Computed values

compound  symmetry  case  functional  remark  result
Si2N2O  -  Cl migration by the interstitial mechanism, orthorhombic, charge -1  DFT (r2SCAN)  this method missed its lab check  migration barrier (along [0 0 1]) 0.61 eV
rutile SnO2  P42/mnm  nearest-neighbor H_i–H_i pair  DFT (r2SCAN)  -  binding energy (positive if they attract) (H_i(+1) + H_i(+1) → H_i–H_i(+2)) -0.30 eV
monoclinic SrLaO2(O2)  Cm  (110)-oriented surface, terminated by O over O and La, from the bulk band edges  DFT (r2SCAN)  -  electron affinity 5.58 eV
HfO2  Pca21  N on O's site, site 4a at 0.13 0.43 0.36  hybrid DFT (HSE06)  further charges may be stable  transition level above valence band (0/-1) 2.29 eV; transition level below conduction band (0/-1) 3.79 eV
triclinic Y3CuO6  P-1  Mg_Y, Wyckoff 2i, x = 0.39, y = 0.47, z = 0.73, at equilibrium with the decomposition phases  r2SCAN with HSE06 band edges  further charges may be stable  formation energy with Fermi level in mid gap 1.40 eV
cubic Ca4Al6O13  I-43m  Cl_O, Wyckoff site 2a, x = 0, y = 0, z = 0  r2SCAN with HSE06 band edges  -  zero phonon line (hole capture at charge 0) 5.22 eV; relaxation energy (hole capture at charge 0) 2.36 eV; emission peak if radiative (hole capture at charge 0) 2.86 eV; emission width at 300 K (hole capture at charge 0) 0.85 eV
orthorhombic Ba2LaCu2CoO7(100) surface  Pmmm  terminated by Ba2LaO2 over Cu2CoO5  DFT (r2SCAN)  -  work function 1.76 eV
HgBeS2  Pna21  (010) surface, ending in S over HgBe, from the bulk band edges  DFT (r2SCAN)  -  ionization energy 6.17 eV
Al2WO6  P-31m  (0001) surface, ending in half a plane of Al over 3 O, from the bulk band edges  hybrid DFT (HSE06)  -  electron affinity 5.93 eV
diamond cubic Si  -  nearest-neighbor Pt_Si–Na_i pair  DFT (r2SCAN)  -  transition level above valence band (+2/+1) -0.05 eV; transition level above valence band (+1/0) 0.36 eV; transition level above valence band (0/-1) 0.67 eV
orthorhombic CsYCdSe3  Cmcm  Cd_Cs, optimal growth conditions for forming the defect  r2SCAN+rVV10 with HSE06 band edges  -  formation energy with Fermi level in mid gap 1.68 eV
triclinic TmWO4Cl(111) surface  P-1  terminated by Tm over O  DFT (r2SCAN)  4f levels left out  tensile surface stress averaged over directions -0.1 N/m
trigonal Ba6NiPd(0001) surface  P-31c  terminated by Ni over 3 Ba and, on the other side, terminated by 3 Ba over Pd  DFT (r2SCAN)  -  mean surface energy 0.47 J/m²; mean tensile surface stress averaged over directions -0.2 N/m
hexagonal K6CoSe4(10-10) surface  P63mc  terminated by K over 2 K, from the bulk band edges  r2SCAN+rVV10  -  ionization energy 2.55 eV
triclinic Cd2P2O7(001) surface  P-1  terminated by 2 O over CdO  DFT (r2SCAN)  -  surface energy 0.45 J/m²
tetragonal Zn2SnSiP4(001) surface  I-4  terminated by half a layer of P over ZnSi, from the bulk band edges  DFT (r2SCAN)  -  ionization energy 5.87 eV